First-principles data

compound  case  method  remark  Zn 2p3/2 binding energy shift relative to the substrate peak [eV]
hydroxylated wurtzite ZnO(0001) (5.6 bridging OH/nm²)  surface Zn atom (bonded to 3 O, and to O of the adsorbate; 1.3 Å below the adsorbate-free surface's top heavy atom; one of 2 alike) beside the adsorbed product of the step OH* + tBuOH → OtBu* + H2O, θ = 0.92 nm⁻²  PBEsol ΔSCF on r²SCAN+rVV10 geometries  the slab has an unscreened polarization field; the slab's own field lowers the top's lines by roughly 0.2 eV against the substrate's; the product may have lower forms  0.18